DFT results

Task: estimate the r2SCAN result for the Pb$_{Al}$ defect in alpha-Al$_{2}$O$_{3}$ (R$\bar{3}$c) (charge state +1) (remark: such values missed their lab check, which had only other elements).
Answer: Al 2p core-electron binding energy shift ΔCEBE referenced to defect-free bulk (initial-state model, mean of 4 atoms at a distance of 2.9 Å from the defect centre) 0.52 eV and Al 2p core-electron binding energy shift ΔCEBE referenced to defect-free bulk (initial-state model, mean of 2 atoms at a distance of 3.2 Å from the defect centre) 0.37 eV